| Compound | Symmetry | System | Theory | Remark | Result |
|---|---|---|---|---|---|
| rhombohedral Ga1 Se2 V1 | R-3m, rhombohedral | - | PET-OMAD-S (machine-learned potential) | - | elastic constant C11 89.05 GPa; elastic constant C12 31.75 GPa; elastic constant C13 18.36 GPa; elastic constant C33 98.39 GPa; elastic constant C44 -1.43 GPa |
| half-Heusler TiNiGe | - | uniaxial strain ε = +1.6% along [111] | PBEsol | - | volume 14.7 Å³ per atom |
| GaSnBi | I4mm | -1% biaxial strain in the (100) plane | PBEsol | - | volume 24.7 Å³ per atom |
| tetragonal As3 Mn1 Ni4 Y2 | P-4m2, tetragonal | - | LDA | - | net magnetic moment 0.33 μB per atom |
| triclinic C4H16B5NO11 | P1, triclinic | biaxial ε∥ = +1.5%, (001) plane | HSE06+D3 | - | computed smallest direct gap 7.194 eV |
| orthorhombic Hf1 O4 Sn1 | Pmn21, orthorhombic | uniaxial strain ε = +1% along [001] | PET-OMAD-S (machine-learned potential) | - | volume 12.3 Å³ per atom |
| tetragonal Ge1 Li2 Pb1 Se4 | I-42m, tetragonal | - | mBEEF | doubtful: it relaxed to a cell whose proportions differ from the given one's by over 8% | computed band gap 1.99 eV |
| trigonal Mo3 Nb1 S7 Se1 | P3m1, trigonal | - | rVV10 | - | density of states within about 0.4 eV of the Fermi level 0.220 states/eV per atom; shear modulus (Hill average) 30.89 GPa; Young's modulus (Hill average) 78.16 GPa; elastic constant C11 188.1 GPa; elastic constant C12 55.38 GPa; elastic constant C13 12.70 GPa |
| V2CrS4Se2 | P3m1 | - | PBEsol+DMFT | - | largest lasting moment of a d shell in the paramagnet 0.475 μB; largest instantaneous moment of a d shell 2.024 μB; mass enhancement of the quasiparticles 1.482 |
| Sn2MoSe2Te4 | P3m1 | - | OFR2 | - | density of states within about 0.2 eV of the Fermi level 0.489 states/eV per atom |
| trigonal Mn2 Se6 Ti1 | P-3m1, trigonal | external pressure of 4 GPa | r2SCAN+rVV10 | - | lattice constant a 3.508 Å; lattice constant c 16.56 Å; density 5.942 g/cm³; mean distance to the nearest neighbour 2.481 Å; shortest distance from Ti to its first shell of neighbours 2.532 Å; longest distance from Ti to its first shell of neighbours 2.532 Å |
| Re3TiS4Te4 | R3m | - | MS0 | - | density of states within about 0.4 eV of the Fermi level 0.440 states/eV per atom |
| trigonal Cd3 Mg3 S4 Se2 | P3m1, trigonal | - | HSE06 | - | computed smallest direct gap 2.357 eV; hole mass (harmonic mean over directions) 0.519 m_e |
| RuAg2O2F4 | C2/m | - | PBEsol | - | median energy of the optical transitions 1.729 eV |
| cubic Al4 Cu1 O8 Zn1 | F-43m, cubic | external pressure of 4 GPa | PBEsol+DMFT | - | largest lasting moment of a d shell in the paramagnet 0.945 μB; largest instantaneous moment of a d shell 0.974 μB |
| RbTlSc2S4 | P-6m2 | - | WC | doubtful: it includes the strain energy of another functional's geometry | formation energy -1.60 eV per atom |